First-principles data

TiCp2 adsorbed on Si/Ti-terminated Ti5Si3(0001) / rev-vdW-DF2 (remark: the program warned about an electronic state) / Δφ on adsorption at 1.44 nm² per adsorbate: -0.57 eV / largest harmonic frequency of the adsorbed species: 3107 cm⁻¹